DFT results

With PBEsol, we obtain for the (0 1 0) facet of orthorhombic CoFe [Cmmm] (8.0-Å-thick slab) an electronic density of states near the Fermi level (within about 0.2 eV) of 0.942 states/eV per atom, a spin polarisation in the vicinity of the Fermi level of -64.58 % and a maximum atom-resolved spin moment of 2.814 μ_B.
With PBEsol, we obtain for the (1 1 0) facet of antifluorite magnesium stannide (11.9-Å-thick slab) (remark: doubtful) an electronic density of states near the Fermi level (within about 0.2 eV) of 0.059 states/eV per atom.
Calculations on the (1 1 0) facet of face-centered cubic gold (13.0-Å-thick slab) with r2SCAN+SOC yield an electronic density of states near the Fermi level (within about 0.2 eV) of 0.285 states/eV per atom.
Calculations on 1T-TiSe2 [P-3m1] with r²SCAN yield an electronic density of states near the Fermi level (within about 0.2 eV) of 0.242 states/eV per atom and an average electron speed at the Fermi level of 3.956 10⁵ m/s.
With LDA, we obtain for monoclinic AuCu3Sn4 [C2/m] an electronic density of states near the Fermi level (within about 0.2 eV) of 0.336 states/eV per atom.
With BLYP, we obtain for trigonal AuAlTe2 [P3m1] an electronic density of states near the Fermi level (within about 0.2 eV) of 0.260 states/eV per atom and an average electron speed at the Fermi level of 3.008 10⁵ m/s.
With PBE, we obtain for tetragonal RuNi [P4/mmm] an electronic density of states near the Fermi level (within about 0.2 eV) of 1.419 states/eV per atom and an average electron speed at the Fermi level of 3.603 10⁵ m/s.
With r²SCAN, we obtain for the (11-20) facet of TiP-type hafnium phosphide (3.6-Å-thick slab) an electronic density of states near the Fermi level (within about 0.2 eV) of 0.398 states/eV per atom.